α-cristobalite SiO<sub>2</sub>(101) surface with 4.9 single silanol groups per nm², band of the bend of OH bonded to Si (mixed with the motion of the slab's own bonds; the higher in wavenumber of 2 such; one mode per cell) at the reacting site before the step O-H* + SiH3(NiPr2) → O-SiH3* + HNiPr2, 1.6 nm² supercell by GGA-PBEsol (remark: not checked against measurements; rough, from few k-points) → infrared intensity (per cell, summed over both in-plane directions) 100 km/mol
H-terminated Ge(110) (apart from the reaction site), band of the Ge-Si stretch of SiH3 bonded to Ge (one mode per cell) at the reacting site before the step SiH3* → SiH* + H2(g) (at two bonded surface atoms (Ge-SiH3 and Ge-H)), 1.4 nm² supercell by rev-vdW-DF2 (remark: not checked against measurements) → infrared intensity (per cell, field normal to the surface) 0.0 km/mol
H-terminated Si(110) (apart from the reaction site), band of the Si-H stretch of SiH bonded to Ge and two Si (one mode per cell) at the reacting site after the step Cl* + H* → HCl(g) (at two bonded surface atoms (Ge-Cl and Ge-H)), 1.3 nm² supercell by rev-vdW-DF2 (remark: not checked against measurements; the product may have lower forms) → infrared intensity (per cell, field normal to the surface) 6.2 km/mol
β-phase Si<sub>3</sub>N<sub>4</sub> (0001) surface with areal densities of 6.0 NH<sub>2</sub>/nm² and 6.0 NH/nm², band of the symmetric C-H stretch of CH3 bonded to Si (2 modes per cell) at the reacting site after the step N-H* + SiMe2(NMe2)2 → N-SiMe2(NMe2)* + HNMe2, 1.5 nm² supercell by GGA-PBEsol (remark: not checked against measurements; the product may have lower forms) → infrared intensity (per cell, field normal to the surface) 4.9 km/mol